When Sc6FeCoAg4 (Amm2) is calculated with DFT (PBEsol), the formation energy from the elements is -0.27 eV atom⁻¹.

When Hf2Ta2CN3 (P-3m1) is calculated with PET-OMat-S (machine-learned potential), the formation energy from the elements is -1.32 eV atom⁻¹.

We ran revTPSS on CdHgMgO3 (Cc) (remark: doubtful: it includes the strain energy of another functional's geometry) and found that its formation energy from the elements is -1.25 eV atom⁻¹.

When an ultrathin sheet of Pt3Sn2SeS9 (Cm) (1 layer thick) is calculated with MACE-MPA-0+D3(BJ) (machine-learned potential), the formation energy from the elements is -0.36 eV atom⁻¹.

When a sheet of ZrMo2Se4Te2 (Cm) (1 layer) is calculated with vdW-DF3-opt1 (remark: doubtful: it includes the strain energy of another functional's geometry), the formation energy from the elements is -0.58 eV atom⁻¹.

We ran SevenNet-0 (machine-learned potential) on V5Si (Cmmm) and found that its formation energy from the elements is -0.21 eV atom⁻¹.

When an ultrathin sheet of Hf2S3Se (P21/m) (1 layer thick) is calculated with DFT (LDA) (remark: doubtful: it includes the strain energy of another functional's geometry), the formation energy from the elements is -1.56 eV atom⁻¹.

When an ultrathin sheet of Zr2SeTe3 (P-3m1) (1 layer thick) is calculated with HSE06+D3(BJ) (remark: doubtful: it includes the strain energy of another functional's geometry), the formation energy from the elements is -0.96 eV atom⁻¹.

When GaVO4 (C2/m) is calculated with optB88-vdW (remark: doubtful: it includes the strain energy of another functional's geometry), the formation energy from the elements is -2.30 eV atom⁻¹.

When Tl2HfCl4IBr (Cm) is calculated with WC (remark: doubtful: it includes the strain energy of another functional's geometry), the formation energy from the elements is -1.41 eV atom⁻¹.

When YScO3 (Pmn21) is calculated with DFT (r2SCAN), the formation energy from the elements is -3.72 eV atom⁻¹.

When Sc3Mn2IrSn3 (Amm2) is calculated with BLYP (remark: doubtful: it includes the strain energy of another functional's geometry), the formation energy from the elements is -0.36 eV atom⁻¹.

We ran optB88-vdW on Bi2Se2Te (Immm) (remark: doubtful: it includes the strain energy of another functional's geometry) and found that its formation energy from the elements is -0.20 eV atom⁻¹. As measured, Bi2Se2Te (R-3m) has a formation enthalpy of -128 kJ/mol, or -0.265 eV/atom.

We ran DFT (PBEsol) on HfTi2C (Cmmm) and found that its formation energy from the elements is -0.47 eV atom⁻¹.

When Y2AlN3 (C2/m) is calculated with DFT (LDA) (remark: doubtful: it includes the strain energy of another functional's geometry), the formation energy from the elements is -1.92 eV atom⁻¹.

When Ti6C2O (P42/mnm) is calculated with DFT (PBEsol), the formation energy from the elements is -1.16 eV atom⁻¹.

We ran DFT (r2SCAN) on potassium trifluoroargentate(II) (KAgF3) (Pnma) and found that its formation energy from the elements is -2.05 eV atom⁻¹.

We ran DFT (PBEsol) on AgAu3Al2 (Amm2) and found that its formation energy from the elements is -0.32 eV atom⁻¹.

We ran SOGGA on Mg3SbAs5 (Cc) (remark: doubtful: it includes the strain energy of another functional's geometry) and found that its formation energy from the elements is -0.21 eV atom⁻¹.

When La2Pd2Pt2AgGa3 (I212121) is calculated with DFT (r2SCAN) (remark: doubtful: it includes the strain energy of another functional's geometry), the formation energy from the elements is -0.87 eV atom⁻¹.

We ran DFT (PBEsol) on MgNb2Ir3 (P4/mmm) and found that its formation energy from the elements is -0.47 eV atom⁻¹.

We ran DFT (r2SCAN) on Tl2O6BrCl (R3m) and found that its formation energy from the elements is -0.30 eV atom⁻¹.

We ran DFT (r2SCAN) on ZnInGeAs3 (Cm) and found that its formation energy from the elements is -0.26 eV atom⁻¹.

We ran DFT (r2SCAN) on Ru6Al5P (Immm) and found that its formation energy from the elements is -0.72 eV atom⁻¹.